First-principles data

| crystal | symmetry | system | theory | remark | result |
|---|---|---|---|---|---|
| orthorhombic titanium disilicide | No. 70 | random distribution of Ti on the Si sublattice, defect-to-lattice-site ratio 2.9:100, corresponding to 4% of the silicon positions | LDA on PBEsol geometries | - | density of states at the Fermi level 0.46 states/(eV atom) |
| α-beryllium oxide | - | magnesium-for-beryllium substitution, charge state -2, free-carrier scattering neglected, defect concentration 1 × 10²⁰ cm⁻³ | r²SCAN + T-matrix and Boltzmann transport | this method missed its lab check on dopants that give free carriers; the defect's scattering is probably a little low | mean phonon-defect scattering rate from the force-constant change alone (3 THz) 150 ns⁻¹; mean phonon-defect scattering rate from the force-constant change alone (4 THz) 400 ns⁻¹; mean phonon-defect scattering rate from the force-constant change alone (6 THz) 100 ns⁻¹; mean phonon-defect scattering rate from the force-constant change alone (8 THz) 210 ns⁻¹; mean phonon-defect scattering rate from the force-constant change alone (12 THz) 230 ns⁻¹; mean phonon-defect scattering rate from the force-constant change alone (16 THz) 240 ns⁻¹ |
| L12 TaIr3 | Pm-3m | (110) top surface, current along [001], single crystal with fully diffuse surfaces | r²SCAN + a Boltzmann size-effect model | not checked against measurements; its bulk resistivity comes from a calculation that missed its lab check | square-wire resistivity at 295 K (5 nm wide) 33.5 μΩ cm; square-wire resistivity at 295 K (10 nm wide) 21.1 μΩ cm; square-wire resistivity at 295 K (20 nm wide) 14.5 μΩ cm |
| (benzene)(1,3-cyclohexadiene)ruthenium adsorbed on bare Cu(111) | - | 1.14 intact molecules per nm² | r²SCAN+rVV10 | - | net Bader charge on the adsorbate 0.05 e; work function change on adsorption -0.93 eV |